First-principles data

Q: What does RPBE give for Ni at the (10-11)[1-210] symmetric tilt grain boundary in hcp Ru (one solute atom per 0.66 nm²) (remark: the same calculation in r2SCAN missed its lab check)?
A: The solute binding energy at the most stable site relative to a substitutional site in bulk Ru, negative if bound is -0.42 eV.